Calculated properties

the reaction chd* → cyclo[CH2CHCHCHCHCH]* + H* on Ru(0001) precovered with 1.3 PhEt per nm² (1.59 nm² cell, PhEt: ethylbenzene, chd: 1,3-cyclohexadiene) was studied in harmonic transition-state theory on RPBE//rev-vdW-DF2 (remark: may be too fast, as any rise to the separated fragments isn't counted), where its log10 of the forward rate constant in s⁻¹ at 200 °C equals 13.0, its log10 of the forward rate constant in s⁻¹ at 300 °C equals 13.1 and its log10 of the forward rate constant in s⁻¹ at 400 °C equals 13.1. Within RPBE//rev-vdW-DF2, adsorbed HCOOH on Mo(321) (cyclopentadienyl precoverage 2.4 nm⁻²) (1.67 nm² cell) (remark: the same calculation in rev-vdW-DF2 missed its lab check on clean surfaces; the layer has a lower arrangement that the search missed; the clean surface's cell may differ in width) is found to have an adsorption energy difference from the bare surface (positive if weaker) of 0.66 eV. An O atom (neighbours Ga at 1.85 Å (which has 4 O), Ga at 1.87 Å (4 O), Ga at 2.20 Å (5 O), Zn at 2.28 Å (6 O)) in amorphous Ga-Zn-O with Ga:Zn = 2:1 (defect-free, quenched sample 1, 1 eV broadening, energy scale calibrated to ZnO's measured peak) was studied in r²SCAN with half a core hole (remark: such values missed their lab check; a learned potential made the glass), where its O K-edge absorption onset at a cross section of 0.25 Mb equals 532.75 eV, its centroid energy of the O K-edge absorption spectrum between 528 and 548 eV equals 539.05 eV and its X-ray energy at which the O K-edge absorption has its only peak equals 536.2 eV. Vacancy-assisted Pd migration in AlIr [Pm-3m, No. 221] (on Al's site, paired with a vacancy of Al) was studied in optB86b-vdW on r²SCAN geometries (remark: not checked against measurements; activation energies built on it missed their lab check), where its E_m (3D) equals 3.04 eV and its highest saddle-point energy for solute jumps, relative to the most stable solute–vacancy pair equals 3.10 eV.